Computed values

## Ti3Te, (111) surface slab, ~7 Å thick, outermost Ti replaced by Zr
MS1 results
density of states within about 0.2 eV of the Fermi level: 0.987 states/eV per atom

## rock-salt GaTe (space group Fm-3m), (001) surface, 8.7 Å film
HSE results
density of states within about 0.2 eV of the Fermi level: 0.309 states/eV per atom

## Y2Sc2Ge2N (space group I4/mmm), (1 0 0)-oriented surface, 6.4 Å thick film
HSE results
density of states within about 0.2 eV of the Fermi level: 0.648 states/eV per atom

## Pt4Ag (space group I4/m)
LDA results
density of states within about 0.2 eV of the Fermi level: 1.259 states/eV per atom

## FeCoTe4 (space group P2/m)
HSE results
density of states within about 0.2 eV of the Fermi level: 0.286 states/eV per atom
spin polarisation near the Fermi level: 9.04 %
largest spin moment on one atom: 2.824 μB

## Au2Al (space group Fm-3m)
GGA-PBEsol results
density of states within about 0.2 eV of the Fermi level: 0.332 states/eV per atom
mean Fermi velocity: 13.11 10⁵ m/s

## BaIrIn2 (space group Cmcm), (0 0 1)-oriented surface, 12.1 Å thick film
HSE results
density of states within about 0.2 eV of the Fermi level: 0.392 states/eV per atom

## VCoGe (space group Pnma), (100) surface, 6.0 Å film
BEEF-vdW results
density of states within about 0.2 eV of the Fermi level: 0.846 states/eV per atom